Simulation summary

1. RhPt, (10-11)-oriented film, ≈9-Å-thick layer, film plane {533} in the underlying cubic frame, outermost Pt exchanged for Ni: HSE theoretical band gap E_g 0.0 eV
2. monoclinic ordered Cd0.25Zn0.75S0.75Se0.25 (010) surface [Cm], 3.9 Å thick layer: LDA theoretical band gap E_g 2.8 eV
3. tetragonal AuZn2Ga (110) surface [P4/mmm], 9.8 Å thick layer: HSE12 theoretical band gap E_g 0.0 eV
4. triclinic ordered Al1.5In0.5Se5 [P1]: LDA theoretical band gap E_g 1.3 eV
5. monoclinic TiMoTaC3 (010) surface [C2/m], 4.6 Å thick layer: GGA-PBEsol theoretical band gap E_g 0.0 eV
6. MgZn2P2, (11-20)-oriented film, thickness ≈ 8 Å, indices referred to the ordered cell, Cd substituted for the outermost Zn: OFR2 theoretical band gap E_g 0.5 eV
7. tetragonal Rh5Cu (101) surface [P4/mmm], 10.4 Å thick layer: SOGGA theoretical band gap E_g 0.0 eV
8. Zr3Sc5Fe2Co6 [C2]: r²SCAN theoretical band gap E_g 0.0 eV
9. Y3Cu2 [Cmmm], (100) surface, 4.4 Å film: HSE theoretical band gap E_g 0.0 eV
10. RbNaCd2Bi2 [P4mm]: SCAN theoretical band gap E_g 0.0 eV
11. orthorhombic BaAuSn (100) surface [Imm2], 7.4 Å thick layer: HSE theoretical band gap E_g 0.0 eV
12. trigonal ordered LiBa0.5Sr0.5Bi [P-3m1]: r²SCAN theoretical band gap E_g 0.9 eV
13. CuHfP2 [P4/nmm], (101) surface, 9.9 Å film: HSE theoretical band gap E_g 0.0 eV
14. orthorhombic TaPd3 (001) surface [Pmmn], 4.8 Å thick layer: HSE theoretical band gap E_g 0.0 eV
15. rhombohedral Mn5Te6 [R-3]: HSE (remark: doubtful: it relaxed to a cell whose proportions differ from the given one's by over 8%) theoretical band gap E_g 0.0 eV
16. tetragonal SrAg2SbAs [P4/nmm]: GGA-PBEsol theoretical band gap E_g 0.0 eV
17. tetragonal ordered CdSnSe0.5STe0.5 [P4mm]: HSE theoretical band gap E_g 0.0 eV
18. Ca2Mg4Zn, (0001)-oriented film, slab thickness of about 15 Å, surface indexed in the ordered cell: HSE theoretical band gap E_g 0.0 eV
19. Li2RaSiS4 [I-42m], (100) surface, 13.2 Å film: HSE theoretical band gap E_g 3.8 eV
20. tetragonal ordered Mo0.5W0.5Rh3Al2 [I4/mmm]: HSE theoretical band gap E_g 0.0 eV
21. tetragonal MoRh4 [I4/mmm]: HISS theoretical band gap E_g 0.0 eV
22. orthorhombic BaYAgSe3 [Cmcm]: HSE12s theoretical band gap E_g 2.1 eV
23. hexagonal Sc3RhIn3Sn2 [P-62m]: HISS theoretical band gap E_g 0.0 eV
24. Hf2ZnSi, (010)-oriented film, thickness ≈ 9 Å, indices referred to the ordered cell, Cd substituted for the outermost Zn: r²SCAN theoretical band gap E_g 0.0 eV